DFT results

DFT (LDA) predicts that Ir3Pd3PtFe (Pmm2) (up-up-down spin configuration) has a magnetic moment of 0.1 μB per atom.
DFT (r2SCAN) gives CrGa2TeO8 (Cmmm) (+2.4% biaxial (001) strain at constant perpendicular cell length) a magnetic moment of 0.2 μB per atom.
HSE12 gives PdUSb2 (P4/nmm) a magnetic moment of 0.0 μB per atom.
DFT (r2SCAN) gives TiFePt2 (I4/mmm) a magnetic moment of 0.7 μB per atom.
DFT (LDA) predicts that PtIrCa2O6 (P-3m1) (keeping the Ba2IrPtO6 lattice) has a magnetic moment of 0.0 μB per atom.
hybrid DFT (HSE06) predicts that Eu3SnZnTe5 (R3m) has a magnetic moment of 2.1 μB per atom.
DFT (r2SCAN) predicts that TiPt4CoRu2 (P4/mmm) (remark: not the ground state) has a magnetic moment of 0.5 μB per atom.
DFT (PBEsol) predicts that CrLi2NaO4 (I-42m) (at 5 GPa) has a magnetic moment of 0.1 μB per atom.
HSE12s gives HfVS4 (I-4) (alternating spin-up and spin-down (001) planes) a magnetic moment of 0.0 μB per atom.
DD-RSH-CAM predicts that C6H6Cl6FeO9Ru2 (P-1) has a magnetic moment of 0.1 μB per atom.
DFT (r2SCAN) predicts that CoCaF5 (C2/m) ((001) biaxial strain, ε = -1%) has a magnetic moment of 0.0 μB per atom.
HLE17 predicts that Ni2Ba3O6 (I4/mmm) ((100) biaxial strain, ε = -2.4%) has a magnetic moment of 0.2 μB per atom.